Calculated properties

formula & symmetry & system & theory & result \\
\hline
ordered SbTe$_{0.5}$S$_{2.5}$ & Pmmn, #59 & - & r2SCAN+rVV10 & formation energy -0.12 eV/atom \\
SrGaGe2 & P-3m1 & (10-12) surface & r2SCAN+rVV10 & work function 3.61 eV \\
mercury beryllium telluride (Hg$_2$BeTe$_3$) & Cmc2$_1$, #36 & $\mathrm{Li_{Be}}$ defect & the study of a defect (r2SCAN+rVV10, against HSE06's band edges) & defect's formation energy in mid-gap, under the growth that favours it 0.19 eV; defect's formation energy in mid-gap on its cheapest site, under the growth that favours it 0.19 eV \\
lithium palladium gold oxide (LiPdAu$_2$O$_4$) & C2/m, #12 & $\mathrm{V_{O}}$[0] defect, O-rich & r2SCAN meta-GGA & formation energy 1.45 eV \\